monoclinic ZrO2, La–La defect pair (LaZr–LaZr)
functional: r2SCAN
remark: the host may rearrange around La_Zr–La_Zr(+2)
metastable transition level above valence band (+2/+1): -0.28 eV